Simulation summary

| Compound | Space group | Theory | Result |
|---|---|---|---|
| hexagonal Y3 Zr4 | P6₃/m, no. 176 | DFT (r2SCAN) | g(E_F) 1.42 per eV per atom |
| orthorhombic Ba1 Rh5 Sb3 | Cmcm, no. 63 | DFT (r2SCAN) | avg. Bader vol. (Ba) 26.6 Å^3; avg. Bader vol. (Rh) 19.0 Å^3; avg. Bader vol. (Sb) 20.9 Å^3 |
| orthorhombic Ag7 Mg2 Sb1 Sn2 | Cmmm, no. 65 | DFT (r2SCAN) | density of states at the Fermi energy including spin-orbit interaction 0.32 per eV per atom |
| Ca3CuGa3Sn2 | P-62m | DFT (r2SCAN) | g(E_F) 0.23 per eV per atom |